Calculated properties

With HSE06+D3(BJ), we obtain for TaF4 (tantalum(IV) fluoride) (I4/mmm) a DOS within ~0.4 eV of E_F of 0.210 states/eV per atom and a maximum phonon frequency at Γ (simulation cell) of 671.0 cm-1.

Calculations on the Nb-Ni-Ga compound NbNi2Ga (Immm) with DFT (LDA) yield a DOS within ~0.4 eV of E_F of 0.664 states/eV per atom.

With DFT (PBEsol), we obtain for the gold tin bismuth antimonide Au6Sn2Bi3Sb (Amm2) a DOS within ~0.4 eV of E_F of 0.444 states/eV per atom, a Hill shear modulus of 17.78 GPa, a modulus of elasticity (Hill average) of 49.87 GPa, a maximum phonon frequency at Γ (simulation cell) of 135.9 cm-1, a formation energy referenced to the I4/mmm phases of Au3SnSb2 and Au3SnBi2 of 3.068 meV per atom and a Poisson's ratio (Hill) of 0.402.

Calculations on Zr2Pt2S2Te5Se (Cm) with BEEF-vdW yield a DOS within ~0.4 eV of E_F of 0.291 states/eV per atom.